First-principles data

| crystal | space group | case | theory | remark | result |
|---|---|---|---|---|---|
| ZnInGaO₄ (indium gallium zinc oxide) | R3m | substitutional B impurity at the In site, charge state +3, 1 unpaired e⁻, B relaxed off-site, ordered model, free-carrier scattering excluded, N_d = 1×10²⁰ cm⁻³ | PBEsol (partly with r2SCAN force constants) + T-matrix and Boltzmann transport | the same calculation in r2SCAN missed its lab check on dopants that give free carriers; the defect's scattering is probably a little low; leaves out scattering by the defect's spin or reorientation; the real, disordered material conducts heat much less well | average rate of phonon scattering by defects at 0.5 THz from bond-stiffness changes alone 0.27 ns⁻¹; average rate of phonon scattering by defects at 1 THz from bond-stiffness changes alone 4.6 ns⁻¹; average rate of phonon scattering by defects at 1.5 THz from bond-stiffness changes alone 25 ns⁻¹; average rate of phonon scattering by defects at 2 THz from bond-stiffness changes alone 120 ns⁻¹; average rate of phonon scattering by defects at 3 THz from bond-stiffness changes alone 130 ns⁻¹; average rate of phonon scattering by defects at 4 THz from bond-stiffness changes alone 140 ns⁻¹ |
| monoclinic gallium(III) oxide | - | substitutional Si impurity at the O site, O site with CN = 3 (two neighbors are tetrahedral Ga), charge 0, Si off-center after relaxation, defect density 1E20/cm3 | PBEsol (partly with r2SCAN force constants) + T-matrix and Boltzmann transport | the same calculation in r2SCAN missed its lab check; the longest shear waves are probably too slow | average rate of phonon scattering by defects at 1 THz from bond-stiffness changes alone 0.68 ns⁻¹ |
| zinc-blende indium arsenide | F4̄3m | substitutional W impurity at the In site, charge state +1, 2 unpaired electrons, free-carrier scattering neglected, defect concentration 1 × 10²⁰ cm⁻³ | r2SCAN + T-matrix and Boltzmann transport | this method missed its lab check on dopants that give free carriers; the defect's scattering is probably a little low; leaves out scattering by the defect's spin or reorientation; the host's gap nearly or wholly closes in this functional | average rate of phonon scattering by defects at 0.5 THz from bond-stiffness changes alone 0.027 ns⁻¹; average rate of phonon scattering by defects at 1 THz from bond-stiffness changes alone 1.5 ns⁻¹; average rate of phonon scattering by defects at 1.5 THz from bond-stiffness changes alone 18 ns⁻¹; average rate of phonon scattering by defects at 2 THz from bond-stiffness changes alone 59 ns⁻¹ |
| cubic boron arsenide | F4̄3m | substitutional Na impurity at the B site, q = -2, Na relaxed into a vacancy–Na_i-like complex, phonon–electron scattering omitted, n_def = 1 × 10^20 cm^-3 | PBEsol (partly with r2SCAN force constants) + T-matrix and Boltzmann transport | the same calculation in r2SCAN missed its lab check on dopants that give free carriers; from a small supercell, whose images affect the defect strongly; rough, as a distortion around the defect is nearly unstable | average rate of phonon scattering by defects at 1.5 THz from bond-stiffness changes alone 3.5 ns⁻¹; average rate of phonon scattering by defects at 2 THz from bond-stiffness changes alone 84 ns⁻¹; average rate of phonon scattering by defects at 3 THz from bond-stiffness changes alone 140 ns⁻¹; average rate of phonon scattering by defects at 4 THz from bond-stiffness changes alone 140 ns⁻¹; average rate of phonon scattering by defects at 6 THz from bond-stiffness changes alone 94 ns⁻¹; average rate of phonon scattering by defects at 8 THz from bond-stiffness changes alone 87 ns⁻¹ |
| wurtzite gallium nitride | P6₃mc | substitutional Bi impurity at the Ga site, charge state +2, free-carrier scattering neglected, defect concentration 1 × 10²⁰ cm⁻³ | HSE06 (partly with r2SCAN force constants) + T-matrix and Boltzmann transport | the same calculation in r2SCAN missed its lab check on dopants that give free carriers; the defect's scattering is probably a little low; from a small supercell, whose images affect the defect strongly | average rate of phonon scattering by defects at 1 THz from bond-stiffness changes alone 0.020 ns⁻¹; average rate of phonon scattering by defects at 1.5 THz from bond-stiffness changes alone 0.11 ns⁻¹; average rate of phonon scattering by defects at 2 THz from bond-stiffness changes alone 0.41 ns⁻¹; average rate of phonon scattering by defects at 3 THz from bond-stiffness changes alone 2.8 ns⁻¹; average rate of phonon scattering by defects at 4 THz from bond-stiffness changes alone 27 ns⁻¹; average rate of phonon scattering by defects at 6 THz from bond-stiffness changes alone 37 ns⁻¹ |
| α-aluminum oxide | - | substitutional Se impurity at the O site, q = +4, Se relaxed into a vacancy–Se_i-like complex, phonon–electron scattering omitted, n_def = 1 × 10^20 cm^-3 | PBEsol (partly with r2SCAN force constants) + T-matrix and Boltzmann transport | the same calculation in r2SCAN missed its lab check on dopants that give free carriers; the defect's scattering is probably a little low | average rate of phonon scattering by defects at 2 THz from bond-stiffness changes alone 3.3 ns⁻¹; average rate of phonon scattering by defects at 3 THz from bond-stiffness changes alone 18 ns⁻¹; average rate of phonon scattering by defects at 4 THz from bond-stiffness changes alone 80 ns⁻¹; average rate of phonon scattering by defects at 6 THz from bond-stiffness changes alone 390 ns⁻¹; average rate of phonon scattering by defects at 8 THz from bond-stiffness changes alone 350 ns⁻¹; average rate of phonon scattering by defects at 12 THz from bond-stiffness changes alone 300 ns⁻¹ |
| zinc-blende aluminum phosphide | F4̄3m | substitutional La impurity at the Al site, neutral charge state, defect density 1×10²⁰ cm⁻³ | r2SCAN + T-matrix and Boltzmann transport | this method missed its lab check | average rate of phonon scattering by defects at 1 THz from bond-stiffness changes alone 1.9 ns⁻¹; average rate of phonon scattering by defects at 1.5 THz from bond-stiffness changes alone 26 ns⁻¹; average rate of phonon scattering by defects at 2 THz from bond-stiffness changes alone 610 ns⁻¹; average rate of phonon scattering by defects at 3 THz from bond-stiffness changes alone 90 ns⁻¹; average rate of phonon scattering by defects at 4 THz from bond-stiffness changes alone 100 ns⁻¹; average rate of phonon scattering by defects at 6 THz from bond-stiffness changes alone 65 ns⁻¹ |
| zinc-blende silicon carbide | - | substitutional Mg impurity at the C site, off-site Mg (Mg_i-vacancy-like), q = +1, spin moment 1 μ_B per defect, n_def = 1×10²⁰ cm⁻³, carrier scattering not included | HSE06 (partly with r2SCAN force constants) + T-matrix and Boltzmann transport | the same calculation in r2SCAN missed its lab check on dopants that give free carriers; the defect's scattering is probably a little low; leaves out scattering by the defect's spin or reorientation; rough, as its electronic state depends on the k-points | average rate of phonon scattering by defects at 2 THz from bond-stiffness changes alone 1.7 ns⁻¹; average rate of phonon scattering by defects at 3 THz from bond-stiffness changes alone 31 ns⁻¹; average rate of phonon scattering by defects at 4 THz from bond-stiffness changes alone 210 ns⁻¹; average rate of phonon scattering by defects at 6 THz from bond-stiffness changes alone 240 ns⁻¹; average rate of phonon scattering by defects at 8 THz from bond-stiffness changes alone 200 ns⁻¹; average rate of phonon scattering by defects at 12 THz from bond-stiffness changes alone 180 ns⁻¹ |
| zinc-blende AlAs | F-43m | Ta on Al's site, charge +2, no free-carrier scattering, 1e20 defects/cm³ | PBEsol (partly with r2SCAN force constants) + T-matrix and Boltzmann transport | the same calculation in r2SCAN missed its lab check on dopants that give free carriers; the defect's scattering is probably a little low; from a small supercell, whose images affect the defect strongly | average rate of phonon scattering by defects at 0.5 THz from bond-stiffness changes alone 0.054 ns⁻¹; average rate of phonon scattering by defects at 1 THz from bond-stiffness changes alone 1.0 ns⁻¹; average rate of phonon scattering by defects at 1.5 THz from bond-stiffness changes alone 7.4 ns⁻¹; average rate of phonon scattering by defects at 2 THz from bond-stiffness changes alone 45 ns⁻¹; average rate of phonon scattering by defects at 3 THz from bond-stiffness changes alone 66 ns⁻¹; average rate of phonon scattering by defects at 4 THz from bond-stiffness changes alone 62 ns⁻¹ |
| tetragonal rutile tin dioxide | - | substitutional Al impurity at the Sn site, 1 × 10²⁰ cm⁻³ neutral defects, each with 1 unpaired spin | HSE06 (partly with r2SCAN force constants) + T-matrix and Boltzmann transport | the same calculation in r2SCAN missed its lab check; leaves out scattering by the defect's spin or reorientation | average rate of phonon scattering by defects at 1.5 THz from bond-stiffness changes alone 3.5 ns⁻¹; average rate of phonon scattering by defects at 2 THz from bond-stiffness changes alone 14 ns⁻¹; average rate of phonon scattering by defects at 3 THz from bond-stiffness changes alone 86 ns⁻¹; average rate of phonon scattering by defects at 4 THz from bond-stiffness changes alone 75 ns⁻¹; average rate of phonon scattering by defects at 6 THz from bond-stiffness changes alone 65 ns⁻¹; average rate of phonon scattering by defects at 8 THz from bond-stiffness changes alone 100 ns⁻¹ |